Compound  Space group  Case  Theory  Remark  Result
gas-phase DEA channel Si(SiH3) + e⁻ → Si⁻ + SiH3  -  -  r²SCAN-D4//ωB97X-D3(BJ)  not checked against measurements  thermochemical threshold Eth(0 K) 0.89 eV
the gas-phase dissociative ionization e⁻ + SnCpCl3 → SnCpCl2⁺ + Cl + 2 e⁻  -  -  ωB97M-V//ωB97X-D3(BJ)  not checked against measurements  thermochemical threshold Eth(0 K) 11.03 eV
(0001) face of beta-Si3N4 carrying 6.0 NH2 sites and 6.0 NH sites per nm²  -  loss peak (mostly the scissor of NH2 bonded to Si) in the infrared difference spectrum (after less before, reacting groups only, field normal to the surface, 20 cm-1 line width) of the step N-HfCl3* + NH3 → N-HfCl2(NH2)* + HCl (earlier: HfCl4 binds at N-H and loses Cl as HCl), cell area 1.5 nm²  r²SCAN+rVV10  such values missed their lab check in r2SCAN+rVV10; the product may have lower forms  ν̃_harm 1554 1/cm
MoP  P-6m2  freestanding nanowire (growth direction [0001], diameter 0.76 nm), periodic Mo5P5 cell of 10 atoms, current parallel to the wire, at 300 K  PBEsol on rescaled r²SCAN geometries  not checked against measurements; functionals differ widely on its moments  ballistic conductance Gb with EF shifted by -0.2 eV 3.86 G₀; ballistic conductance Gb with EF shifted by -0.1 eV 3.55 G₀; ballistic conductance Gb with EF shifted by +0.1 eV 2.55 G₀; ballistic conductance Gb with EF shifted by +0.2 eV 2.55 G₀
gaseous InMe2(OH2)  -  name: aquadimethylindium  B2GP-PLYP-D3(BJ)//ωB97X-D3(BJ)  not checked against measurements  vertical IE 6.38 eV; adiabatic ionisation potential (AIP) 5.10 eV; vertical electron affinity EA_v 0.54 eV; electron affinity (adiabatic, anion in loosely held pieces) 1.36 eV; anion VDE (anion is a weakly bound complex of fragments) 1.87 eV
bare RuAl(110)  -  F atom (in F3S; bonded to S; one of 3 alike) of reacted SF6 (split into F3S (on Ru), 2 × F (on Al and Ru) and F (on Al)), coverage 1.00 per nm²  r²SCAN on r²SCAN+rVV10 geometries  other products may be lower  ground-state q_Bader(F) -0.66 e; Bader charge of F with the core hole (hole charge included) 0.01 e; adsorbate Bader electron gain in the core-hole state (overstates charge transfer) 0.78; peak-to-peak variation of the initial-state fluorine 1s shift among like atoms 0.14 eV
O interstitial in amorphous InGaZnO4 (cooling rate 270 K/ps)  -  at a site where it rests at charge 0 as a peroxide ion, with O bonded to In at 2.16 Å, In at 2.19 Å, Zn at 2.37 Å, and O bonded to Zn at 1.96 Å, Zn at 2.06 Å  DFT (r2SCAN)  a learned potential made the glass; not checked against measurements, and a related check on crystals missed; a single hole may be bound too weakly; one site in one model; a lower form of another sort isn't counted  effective correlation energy U -0.38 eV
amorphous SiO2 surface with an OH density of 4.1 nm⁻²  -  PH3 adsorbed, supercell area 1.45 nm², p_gas = 10 Pa  transition-state theory on ωB97M-V//r²SCAN+rVV10  not checked against measurements; one patch of a glass that a learned potential made; the slab has a lower form  base-10 logarithm of the equilibrium fractional coverage of the intact adsorbate at 250 °C, without reactions -6.9
missing oxygen atom in the amorphous Ga2O3 network  -  sample #5 (180 atoms), Fermi level at the CBM, relative to ½O2  HISS  a learned potential made the glass; not checked against measurements; corrected for the glass's own relaxation  E_f at the most stable site (q = +2) 3.93 eV; E_f at the most stable site (q = 0) 2.92 eV
WSi2  I4/mmm  isolated 0.78 nm thick (001) slab, atomic layers: 6, termination: Si on W (both surfaces), as-cut outer layer spacing: 1.29 Å  RPBE on rescaled r²SCAN geometries  this method missed its lab check on elements' work functions  Φ 4.45 eV
amorphous-phase V3Si  -  liquid-quenched, without atomic vibrations  LDA + Kubo-Greenwood on PBEsol geometries  the same calculation in r2SCAN missed its lab check on glasses; a learned potential made the glass  residual resistivity 152 micro-ohm cm
F atom occupying a grain-boundary interstice in hcp Ru, asymmetric 70° boundary, (10 -6 -4 1)/(8 -6 -2 -9)  -  79 sites prescreened with a machine-learned potential, this one at rank 42 from the most stable, 0.99 solute atoms per square nanometre  RPBE  not checked against measurements; it moved off that site as it relaxed  E_seg relative to the most stable site in bulk Ru (negative if bound) -1.11 eV